Computed values

Compound, System, Method, Ground-state Bader charge of Ni [e], Bader charge of Ni with the core hole (hole charge included) [e]
clean NiAl(110) surface, "surface Ni atom (bonded to 6 Al and 4 Ni, and to C of the adsorbate; 0.1 Å above the adsorbate-free surface's top heavy atom; one of 2 alike) beside intact adsorbed CoCp(CO)2, areal coverage of 1.08 per square nanometer", r2SCAN on r2SCAN+rVV10 geometries, -1.11, -0.48